DFT results

Compound, System, Theory, Remark, Result
"substitutionally Al-doped MgZnO2 (Pmc21, 12.5% of Mg sites, 2.6×10²¹ cm⁻³)", "ordered alloy supercell, periodic charge-neutral doping, pristine r2SCAN lattice constants, SOC not included", LAK on r2SCAN geometries, not checked against measurements, "band velocity relative to the undoped band's (corrected for the array's band folding, at the Fermi surface) 1; spectral weight kept by the unfolded band (at the Fermi surface) 98 %; share of the band on Al (at the Fermi surface) 1.7 %; share of the band on the replaced atom before doping (at the Fermi surface) 1.1 %"
anatase TiO2 (I41/amd) doped with H on 3.12% of the O sites (1.8×10²¹ cm⁻³), "periodic neutral impurities, r2SCAN lattice of the undoped host, spin-orbit coupling neglected", r2SCAN meta-GGA, not checked against measurements, "band velocity relative to the undoped band's (corrected for the array's band folding, at the Fermi surface) 0.86; spectral weight kept by the unfolded band (at the Fermi surface) 94 %; share of the band on H (at the Fermi surface) 0.0 %; share of the band on the replaced atom before doping (at the Fermi surface) 0.1 %"
"substitutionally H-doped MgZnO2 (Pmc21, 3.12% of O sites, 1.3×10²¹ cm⁻³)", "ordered alloy, periodic array of neutral dopants, site beside 2 Mg and 2 Zn, at the undoped r2SCAN lattice, site symmetry m, no spin-orbit coupling", r2SCAN meta-GGA, "not checked against measurements; another form is close in energy, and other methods may prefer it", "band velocity relative to the undoped band's (corrected for the array's band folding, at the Fermi surface) 0.79; spectral weight kept by the unfolded band (at the Fermi surface) 77 %; share of the band on H (at the Fermi surface) 0.9 %; share of the band on the replaced atom before doping (at the Fermi surface) 2.1 %"
InSb (F-43m) at a substitutional Mg doping level of 4.5×10²⁰ cm⁻³ (In-site dopant fraction x = 3.12%), "non-SOC calculation, ordered array of charge-neutral dopants, undoped r2SCAN+rVV10 cell parameters", TASK on r2SCAN geometries, not checked against measurements, "band velocity relative to the undoped band's (corrected for the array's band folding, at the Fermi surface) 0.97; spectral weight kept by the unfolded band (at the Fermi surface) 99 %; share of the band on Mg (at the Fermi surface) 0.2 %; share of the band on the replaced atom before doping (at the Fermi surface) 0.6 %"
"substitutionally Al-doped MgZnO2 (Pmc21, 12.5% of Zn sites, 2.6×10²¹ cm⁻³)", "ordered alloy supercell, periodic charge-neutral doping, pristine r2SCAN lattice constants, SOC not included", LAK on r2SCAN geometries, not checked against measurements, "band velocity relative to the undoped band's (corrected for the array's band folding, at the Fermi surface) 0.99; spectral weight kept by the unfolded band (at the Fermi surface) 97 %; share of the band on Al (at the Fermi surface) 1.6 %; share of the band on the replaced atom before doping (at the Fermi surface) 4.0 %"
SiGe (F-43m) with Be on 3.12% of the Ge sites (7.3×10²⁰ cm⁻³), "ordered alloy, periodic array of neutral dopants, at the undoped r2SCAN lattice, no spin-orbit coupling", TASK on r2SCAN geometries, not checked against measurements, "band velocity relative to the undoped band's (corrected for the array's band folding, at the Fermi surface) 0.98; spectral weight kept by the unfolded band (at the Fermi surface) 85 %; share of the band on Be (at the Fermi surface) 4.7 %; share of the band on the replaced atom before doping (at the Fermi surface) 1.9 %"
cubic SrTiO3 (Pm-3m) doped with Zr on 12.5% of the Ti sites (2.1×10²¹ cm⁻³), "periodic neutral impurities, r2SCAN lattice of the undoped host, spin-orbit coupling neglected", r2SCAN meta-GGA, not checked against measurements; forms that distort the whole host were lower, "band velocity relative to the undoped band's (corrected for the array's band folding, conduction band, at the level that one electron per dopant would reach) 1.02; spectral weight kept by the unfolded band (conduction band, at the level that one electron per dopant would reach) 93 %; share of the band on Zr (conduction band, at the level that one electron per dopant would reach) 4.5 %; share of the band on the replaced atom before doping (conduction band, at the level that one electron per dopant would reach) 12 %"
"WSe2 (2H polytype, P63/mmc) containing 3.2×10²⁰ Sb atoms per cm³ on 1% of its Se lattice sites", "layered bulk, periodic dopants (q = 0), undoped r2SCAN+rVV10 cell, w/o SOC", r2SCAN on r2SCAN+rVV10 geometries, not checked against measurements, "band velocity relative to the undoped band's (corrected for the array's band folding, at the Fermi surface) 0.93; spectral weight kept by the unfolded band (at the Fermi surface) 88 %; share of the band on Sb (at the Fermi surface) 3.6 %; share of the band on the replaced atom before doping (at the Fermi surface) 0.3 %"
"wurtzite CdS (P6₃mc) with an I-for-S substitution of 6.25%, 1.2×10²¹ per cm³", "non-SOC calculation, ordered array of charge-neutral dopants, undoped r2SCAN+rVV10 cell parameters", LAK on r2SCAN geometries, not checked against measurements, "band velocity relative to the undoped band's (corrected for the array's band folding, at the Fermi surface) 0.97; spectral weight kept by the unfolded band (at the Fermi surface) 89 %; share of the band on I (at the Fermi surface) 1.8 %; share of the band on the replaced atom before doping (at the Fermi surface) 3.3 %"
cubic BN (F-43m) with Sn on 1.56% of the B sites (1.3×10²¹ cm⁻³), "periodic array of neutral dopants, at the undoped r2SCAN lattice, no spin-orbit coupling", HSE06 on r2SCAN geometries, not checked against measurements, "band velocity relative to the undoped band's (corrected for the array's band folding, at the Fermi surface) 0.97; spectral weight kept by the unfolded band (at the Fermi surface) 96 %; share of the band on Sn (at the Fermi surface) 7.7 %; share of the band on the replaced atom before doping (at the Fermi surface) 0.9 %"
Zn2SnO4 (P4122) containing 7.7×10²⁰ cm⁻³ substitutional Ge on Zn sites (3.12% site fraction), "neutral impurity under periodic boundary conditions, site surrounded by 6 O, site-symmetry group 2, cell held at the undoped r2SCAN lattice, without spin-orbit coupling", r2SCAN meta-GGA, "not checked against measurements; another form is close in energy, and other methods may prefer it", "band velocity relative to the undoped band's (corrected for the array's band folding, at the Fermi surface) 1.01; spectral weight kept by the unfolded band (at the Fermi surface) 94 %; share of the band on Ge (at the Fermi surface) 2.2 %; share of the band on the replaced atom before doping (at the Fermi surface) 0.5 %"
AlP (F-43m) at a substitutional C doping level of 3.8×10²⁰ cm⁻³ (Al-site dopant fraction x = 1.56%), "periodic neutral impurities, r2SCAN lattice of the undoped host, spin-orbit coupling neglected", r2SCAN meta-GGA, not checked against measurements, "band velocity relative to the undoped band's (corrected for the array's band folding, conduction band, at the level that one electron per dopant would reach) 0.92; spectral weight kept by the unfolded band (conduction band, at the level that one electron per dopant would reach) 84 %; share of the band on C (conduction band, at the level that one electron per dopant would reach) 4.9 %; share of the band on the replaced atom before doping (conduction band, at the level that one electron per dopant would reach) 0.8 %"